Computed values

With rev-vdW-DF2, we obtain for the elementary step CH3OH* → CH3O* + H* on the Ru(10-15) surface precovered by 1.2 chd nm⁻² (1.69 nm² cell, chd: 1,3-cyclohexadiene) a breaking O-H bond distance at the TS of 1.37 angstrom, a ν‡ (magnitude of the imaginary frequency, fixed slab) of 1077 cm⁻¹, a net atomic Bader charges summed over the adsorbate in the transition state of -0.34 e and a ZPE correction to Ea,fwd of -0.21 eV.